| compound | symmetry | method | result |
|---|---|---|---|
| Mn(NH2SO3)2·4H2O | P21/c | r2SCAN+U+rVV10 shifted to the HSE06 gap | n(0) 1.57; optical dielectric constant 2.46; refractive index at a wavelength of 589 nm 1.58; optical birefringence (λ → ∞) 0.043; birefringence (λ = 589 nm) 0.044; Abbe coefficient 78 |
| CaCoZn2Ga | P4/mmm | DFT (r2SCAN) | reflectance (λ = 450 nm) 48 %; reflectance (λ = 550 nm) 51 %; reflectance (λ = 633 nm) 51 %; reflectance (λ = 650 nm) 51 % |